gaseous Rh(CH3O)3F3 / ωB97M-V//ωB97X-D3(BJ) (remark: the doublet is spin-contaminated, so the true gap may be twice this) / quartet-to-doublet spin-state energy difference, E_doublet − E_quartet: 7.5 kJ mol⁻¹
gaseous Co(EtCp)(HCOO) / PBE0-D3(BJ)//ωB97X-D3(BJ) (remark: a ground state's spin is unsure) / quartet-to-doublet spin-state energy difference, E_doublet − E_quartet: 33.6 kJ mol⁻¹